{"compound": "Ga2Ir2Fe2TiHf", "space_group": "P-4m2", "method": "HSE06", "lattice parameter along the a axis [Å]": 4.273, "c [Å]": 6.061, "ρ [g/cm3]": 12.93, "mean nearest-neighbor separation [Å]": 2.604, "average distance from Hf to its 8 nearest neighbors [Å]": 2.651}
{"compound": "CrVO4-type aluminium phosphate", "system": "tin replacing phosphorus (Sn_P), site fraction 1/8", "lab value": "undoped AlPO4 (phase not stated): optical gap = 8.1 eV", "method": "HSE06", "theoretical widest band gap in the vicinity of the Fermi level [eV]": 4.841, "theoretical E_gap (HOMO-LUMO) [eV]": 0.321, "net spin magnetization integrated over the cell [μB]": 1, "largest local magnetic moment (spin contribution) [μB]": 0.369}